rigid-ion Morse (force field) predicts that SrMg7O8 (P3m1, No. 156) (remark: without LO-TO splitting) has a highest zone-center phonon frequency of 651 cm-1.